Computed values

compound & case & functional & remark & result \\
\hline
single O atom on free-standing monolayer 1H-WSe$_2$ with two Se vacancies, one per face, as close together as possible & at the point of landing & HSE06-D3(BJ) on r2SCAN+rVV10 geometries & - & calculated Γ-point band gap (79-atom sheet supercell) 1.75 eV \\
non-crystalline In–Ga–Zn oxide with [In]:[Ga]:[Zn] = 10:1:1 & In atom (bonded to 4 O and 1 H; to 5 O without the defect; 1.94 Å from the defect) at an O vacancy holding one H (charge -1; as H on metal; the missing O was bonded to 4 In; nearest metals In at 2.0 Å, In at 2.4 Å, Zn at 2.6 Å, In at 2.8 Å and In at 2.8 Å) & DFT-r2SCAN & not checked against measurements; a learned potential made the glass; it may ionize in a larger cell; metals trap two of the electrons, and in HSE06 such forms are almost never as stable as charge +1; includes a lasting rearrangement of the glass; without the cell's charged background, about 0.2 eV higher per unit of positive charge; with the core hole its sign may differ & initial-state In 1s core-level binding energy shift relative to the In average in the defect-free film 0.45 eV; initial-state ΔBE(In 1s) vs. the same atom without the defect 0.45 eV \\